Simulation summary

HSE06 run on 4H-SiC, vacancy–B defect pair (Vac_C–B_C), 4H polytype, charge 0, spin 1/2, on the quasi-cubic site of C and the quasi-cubic site of C, about C1 symmetry, nucleus: C with 4 Si at 1.86 to 1.90 Å, 1.86 Å from the atom with the most spin finished: smallest-magnitude principal component of the carbon-13 HFC tensor = 17.0 MHz, middle principal component of the carbon-13 HFC tensor (ordered by magnitude) = 17.2 MHz, principal ¹³C hyperfine coupling constant of largest magnitude = 26.0 MHz, core-polarization correction to the ¹³C Fermi-contact hyperfine coupling = -2.49 MHz
harmonic transition-state theory on r2SCAN+rVV10//rev-vdW-DF2 run on reaction of adsorbed AlF with adsorbed H to form adsorbed Al and adsorbed HF on Ir(111) (remark: the same calculation in rev-vdW-DF2 missed its lab check on barriers; a lower minimum lies just before the saddle; no saddle was found on the path) finished: base-10 logarithm of the per-site forward rate constant in s⁻¹ at 200 °C and unit coverages = -14.4, base-10 logarithm of the per-site forward rate constant in s⁻¹ at 300 °C and unit coverages = -9.2, base-10 logarithm of the per-site forward rate constant in s⁻¹ at 400 °C and unit coverages = -5.6